DFT results

With DFT-r2SCAN, we obtain for TaSb3O8 (Pc) an α_h of 5.19 and a h⁺ polaron binding energy of 350 meV.
With DFT-r2SCAN, we obtain for TiNb(PO4)3 (R3c) an α_h of 6.16.
Calculations on CdC2O2N2H6I2 (P-1) with r2SCAN+rVV10 and r2SCAN yield an α_h of 5.81.
With DFT-r2SCAN, we obtain for K2SO4 (Pnma) an α_h of 13.0.
Calculations on BaSnS3 (Pnma) with r2SCAN+rVV10 and r2SCAN yield an α_h of 1.96, a h⁺ polaron binding energy of 64 meV and an effective mass of the hole polaron of 1.8 m_e.
Calculations on AgSbTeO6 (P-31c) with DFT-r2SCAN yield an α_h of 3.99 and a h⁺ polaron binding energy of 208 meV.